Calculated properties

bare Cu(111) versus amorphous Ta2O5 with 4.7 OH per nm², initial uptake of HfCl4 after the inhibitor trimethoxy(propyl)silane (100 Pa; a layer with a one-molecule gap in each cell wherever it stays), precursor at 10 Pa by transition-state theory on rev-vdW-DF2//r2SCAN+rVV10 (no better than guessing on published processes) (remark: this method missed its lab check on sticking probabilities; first steps on ideal surfaces, not a film's selectivity; one patch of a glass that a learned potential made; the limits are for a further step that takes 1 s or no time; the slab has a lower form; this approach missed its lab check on selectivity; uptake on Ta2O5 may be too high) -> lower limit of log10 of the uptake-rate ratio Cu(111)/Ta₂O₅ at 150 °C -8.8, lower limit of log10 of the uptake-rate ratio Cu(111)/Ta₂O₅ at 250 °C -10.2, upper limit of the log10 uptake-rate ratio Cu(111)/Ta₂O₅ at 150 °C 0.0, upper limit of the log10 uptake-rate ratio Cu(111)/Ta₂O₅ at 250 °C 0.0